1. cubic KHgF₃(100) covered by monoclinic Lu₂SiO₅(10-1): r²SCAN+rVV10 work of separation per unit area 1.96 J/m², shortest interfacial contact distance 2.06 Å, interface dipole 1.55 eV
2. Zr-terminated ZrB₂(0001)–Bi(0001) interface: r²SCAN+rVV10 interface separation energy 1.68 J/m², Young contact angle θ_Y 0 degrees, interface spacing 2.53 Å
3. hexagonal Ti₂AlC(0001) covered by cubic ZrMo₂(111): r²SCAN+rVV10 work of separation per unit area 5.47 J/m², shortest interfacial contact distance 2.79 Å, CPD -0.02 eV
4. C49-structured TiSi₂(111)–Al(111) interface: r²SCAN+rVV10 interface separation energy 1.92 J/m², interfacial work of adhesion (bounded above by 2γ of the metal) 1.92 J/m², Young contact angle θ_Y 30 degrees, interface spacing 1.90 Å
5. cubic Nb₃Al₂C(110) covered by rhombohedral Ni₃Se₂(01-12): r²SCAN+rVV10 work of separation per unit area 3.24 J/m², shortest interfacial contact distance 2.34 Å, CPD 0.89 eV
6. pyrite-type PtAs₂(110) covered by cubic BAs(110): r²SCAN+rVV10 work of separation per unit area 1.83 J/m², shortest interfacial contact distance 2.08 Å, interface dipole 0.38 eV
7. stannite Cu₂CdGeTe₄(110) covered by trigonal SiTe₂(10-10): r²SCAN+rVV10 (remark: this method failed a lab check: work of separation) work of separation per unit area 0.62 J/m²
8. Mo₂B(101)–Pb(001) interface: r²SCAN+rVV10 interface separation energy 2.25 J/m², interfacial work of adhesion (bounded above by 2γ of the metal) 0.93 J/m², Young contact angle θ_Y 0 degrees, interface spacing 1.87 Å